Within HSE06 on r2SCAN geometries, an In atom (bonded to 5 O at 2.05 to 2.33 Å) in low-density amorphous InGaZnO4 (5.24 g/cm³) (sample 1, generated by quenching, no defect introduced) (remark: such values missed their lab check, which had only other elements; a learned potential made the glass) is found to have a quadrupole coupling C_Q of ¹¹⁵In of 289 MHz.